{"formula": "dimolybdenum carbide", "sg": "Pbcn", "case": "Bᵢ defect, under 1 bar each of B2H6 and H2, if no compound forms", "xc": "r2SCAN meta-GGA", "remark": "not checked against measurements; beyond the dilute limit, so only a formal value", "log₁₀ solubility of B (B/host atomic ratio) at 400 °C": -0.1, "log₁₀ solubility of B (B/host atomic ratio) at 800 °C": 1.7}
{"formula": "ditantalum nitride", "sg": "P3̄1m", "case": "Bᵢ defect, B takes a site of N and pushes that atom out, under 1 bar each of B2H6 and H2, if no compound forms", "xc": "r2SCAN meta-GGA", "remark": "not checked against measurements; the lowest interstitial has a host atom off its site, which may take a high barrier to reach; in the undisturbed crystal it would dissolve less, bind to vacancies more strongly and perhaps move faster; beyond the dilute limit, so only a formal value", "log₁₀ solubility of B (B/host atomic ratio) at 100 °C": 4.4, "log₁₀ solubility of B (B/host atomic ratio) at 400 °C": 4.7, "log₁₀ solubility of B (B/host atomic ratio) at 800 °C": 5.0}